Computed values

| formula | space group | method | result |
|---|---|---|---|
| Ba2LaCu3O6 | P4/mmm | r²SCAN+U | ΔEf -2.16 eV/atom |
| In3Hf2Mg3 | Pmmm, #47 | r2SCAN | plasma frequency 4.45 eV; root-mean-square Fermi velocity 6.74 ×10⁵ m/s; bulk resistivity × electron mean free path 18.1 ×10⁻¹⁶ Ω m²; minimum plasma frequency 4.33 eV; max. plasma freq. 4.59 eV; ρλ product along the best axis 15.5 ×10⁻¹⁶ Ω m² |